{"compound": "Mg-Hf co-doped h-BN-like AlN (8.33% Mg, 8.33% Hf of cation sites), constrained to be planar", "system": "film constrained in plane to the (0001) net of the wurtzite phase, equibiaxial strain 0%, alloy modeled by one Al40Mg4Hf4N48 SQS", "method": "HSE06 on r2SCAN+rVV10 geometries", "remark": "not checked against measurements", "valence band maximum relative to that of the wurtzite film, aligned at the anions [eV]": 1.18, "lowest unoccupied eigenvalue with the wurtzite film's set to zero (anion alignment) [eV]": 0.30}
{"compound": "h-BN-like ZnO with 25% Cd substitution on the cation sublattice, layers constrained to be planar", "system": "film constrained in plane to the (0001) net of the wurtzite phase, equibiaxial strain -3%, alloy modeled by one Zn36Cd12O48 SQS", "method": "HSE06 on r2SCAN+rVV10 geometries", "remark": "not checked against measurements", "valence band maximum relative to that of the wurtzite film, aligned at the anions [eV]": -0.06, "lowest unoccupied eigenvalue with the wurtzite film's set to zero (anion alignment) [eV]": -0.04}